intermetallic Co₄PdPtNi₆ (P3m1, No. 156), 1 + 1 superlattice by EAM (force field) -> shear modulus (VRH average) 63.99 GPa, Young's modulus (Voigt–Reuss–Hill average) 171.1 GPa, elastic stiffness coefficient c11 280.3 GPa, elastic stiffness coefficient c12 132.0 GPa, elastic stiffness coefficient c13 111.8 GPa, elastic stiffness coefficient c33 297.6 GPa
intermetallic Ir₃PtCoNi (Pc, No. 7), 2 + 2 superlattice by hybrid DFT (HSE06) (remark: doubtful: the cells may be in different spin or electronic states, so their differences needn't come from the stated change) -> magnetic moment 0.56 μ_B/atom